{"compound": "ion-pair process e⁻ + AlH3(CO) → [AlH3]⁻ + [CO]⁺ + e⁻ (gas phase)", "method": "ωB97M-V//ωB97X-D3(BJ)", "remark": "not checked against measurements", "reaction threshold energy from thermochemistry at 0 K [eV]": 14.35}
{"compound": "gas-phase dissociative ionization e⁻ + Mo(NtBu)2Me2 → Mo(NtBu)Me2⁺ + NtBu + 2 e⁻", "method": "r2SCAN-D4//ωB97X-D3(BJ)", "remark": "not checked against measurements", "reaction threshold energy from thermochemistry at 0 K [eV]": 11.22}
{"compound": "gas-phase dissociative electron attachment e⁻ + InH2(iPr) → InH2⁻ + iPr", "method": "CCSD(T)//ωB97X-D3(BJ)", "remark": "not checked against measurements", "reaction threshold energy from thermochemistry at 0 K [eV]": 0.95}
{"compound": "gas-phase dissociative ionization e⁻ + n-C4F9 → n-C3F7⁺ + CF2 + 2 e⁻", "system": "parent molecule: nonafluorobutyl radical", "method": "B2GP-PLYP-D3(BJ)//ωB97X-D3(BJ)", "remark": "not checked against measurements", "reaction threshold energy from thermochemistry at 0 K [eV]": 11.41}
{"compound": "dissociative ionization of gas-phase TaF2Cl3 by electron impact to give TaFCl3⁺ + F + 2e⁻", "method": "r2SCAN-D4//ωB97X-D3(BJ)", "remark": "not checked against measurements", "reaction threshold energy from thermochemistry at 0 K [eV]": 12.84}
{"compound": "gas-phase dissociative ionization e⁻ + Hacac → CH3C(O)CHC(CH2)OH + H⁺ + 2 e⁻", "system": "parent molecule: acetylacetone (enol)", "method": "PBE0-D3(BJ)//ωB97X-D3(BJ)", "reaction threshold energy from thermochemistry at 0 K [eV]": 17.38}
{"compound": "dissociative electron ionisation of an isolated ScOF molecule giving neutral ScF, O⁺ and 2 outgoing electrons", "method": "PBE0-D3(BJ)//ωB97X-D3(BJ)", "remark": "not checked against measurements", "reaction threshold energy from thermochemistry at 0 K [eV]": 20.46}
{"compound": "gas-phase dissociative electron attachment e⁻ + GaMe(OEt) → Ga(OEt) + CH3⁻", "method": "ωB97M-V//ωB97X-D3(BJ)", "remark": "not checked against measurements", "reaction threshold energy from thermochemistry at 0 K [eV]": 0.80}
{"compound": "gas-phase dissociative electron attachment e⁻ + CuEt → Cu + C2H5⁻", "method": "r2SCAN-D4//ωB97X-D3(BJ)", "remark": "not checked against measurements", "reaction threshold energy from thermochemistry at 0 K [eV]": 2.65}
{"compound": "the gas-phase dissociative electron attachment e⁻ + AcOEt → CH3C(O)OCH2⁻ + CH3", "system": "parent molecule: ethyl acetate", "method": "r2SCAN-D4//ωB97X-D3(BJ)", "remark": "not checked against measurements", "reaction threshold energy from thermochemistry at 0 K [eV]": 3.05}
{"compound": "gas-phase ion-pair formation e⁻ + B(iPr)Cl2 → BCl2⁻ + iPr⁺ + e⁻", "method": "r2SCAN-D4//ωB97X-D3(BJ)", "remark": "not checked against measurements", "reaction threshold energy from thermochemistry at 0 K [eV]": 10.13}
{"compound": "dissociative electron ionisation of an isolated MoF3Cl3 molecule giving neutral MoF2Cl3, F⁺ and 2 outgoing electrons", "method": "r2SCAN-D4//ωB97X-D3(BJ)", "remark": "not checked against measurements", "reaction threshold energy from thermochemistry at 0 K [eV]": 20.99}
{"compound": "gas-phase dissociative ionization e⁻ + SeCl(NHMe) → SeCl⁺ + NHMe + 2 e⁻", "method": "CCSD(T)//ωB97X-D3(BJ)", "remark": "not checked against measurements", "reaction threshold energy from thermochemistry at 0 K [eV]": 11.85}
{"compound": "dissociative electron capture by CH yielding C⁻ + H in the gas phase", "method": "PBE0-D3(BJ)//ωB97X-D3(BJ)", "remark": "not checked against measurements", "reaction threshold energy from thermochemistry at 0 K [eV]": 2.00}
{"compound": "the gas-phase dissociative ionization e⁻ + PtOF2 → PtF2⁺ + O + 2 e⁻", "method": "CCSD(T)//ωB97X-D3(BJ)", "remark": "not checked against measurements", "reaction threshold energy from thermochemistry at 0 K [eV]": 13.97}
{"compound": "the gas-phase ion-pair formation e⁻ + Si(iPr)4 → Si(iPr)3⁺ + iPr⁻ + e⁻", "method": "B2GP-PLYP-D3(BJ)//ωB97X-D3(BJ)", "remark": "not checked against measurements", "reaction threshold energy from thermochemistry at 0 K [eV]": 9.63}
{"compound": "gas-phase ion-pair formation e⁻ + WCl5(OEt) → WCl5⁻ + OEt⁺ (rearranged) + e⁻", "method": "ωB97M-V//ωB97X-D3(BJ)", "remark": "not checked against measurements; far from the other functionals", "reaction threshold energy from thermochemistry at 0 K [eV]": 5.29}
{"compound": "electron attachment to an isolated MoCl5(OH) molecule with dissociation into neutral MoCl5 and the OH⁻ anion", "method": "ωB97M-V//ωB97X-D3(BJ)", "remark": "not checked against measurements", "reaction threshold energy from thermochemistry at 0 K [eV]": -0.01}
{"compound": "the gas-phase ion-pair formation e⁻ + WH6 → WH5⁺ (rearranged) + H⁻ + e⁻", "method": "r2SCAN-D4//ωB97X-D3(BJ)", "remark": "not checked against measurements", "reaction threshold energy from thermochemistry at 0 K [eV]": 10.61}
{"compound": "H⁻ production by DEA to gas-phase AlHCl with AlCl as the neutral fragment", "method": "r2SCAN-D4//ωB97X-D3(BJ)", "remark": "not checked against measurements", "reaction threshold energy from thermochemistry at 0 K [eV]": 1.07}
{"compound": "gas-phase ion-pair formation e⁻ + SbH2Et → SbHEt⁺ + H⁻ + e⁻", "method": "r2SCAN-D4//ωB97X-D3(BJ)", "remark": "not checked against measurements", "reaction threshold energy from thermochemistry at 0 K [eV]": 9.83}
{"compound": "Br⁻ production by DEA to gas-phase CrOBr3 with CrOBr2 as the neutral fragment", "method": "ωB97M-V//ωB97X-D3(BJ)", "remark": "not checked against measurements; unsure, as CCSD(T) disagrees", "reaction threshold energy from thermochemistry at 0 K [eV]": -1.89}
{"compound": "gas-phase dissociative ionization e⁻ + SeH(iPr) → Se(iPr) + H⁺ + 2 e⁻", "method": "B2GP-PLYP-D3(BJ)//ωB97X-D3(BJ)", "remark": "not checked against measurements", "reaction threshold energy from thermochemistry at 0 K [eV]": 16.70}
{"compound": "the gas-phase dissociative electron attachment e⁻ + CBrI3 → CBrI2⁻ + I", "method": "B2GP-PLYP-D3(BJ)//ωB97X-D3(BJ)", "remark": "not checked against measurements", "reaction threshold energy from thermochemistry at 0 K [eV]": -0.66}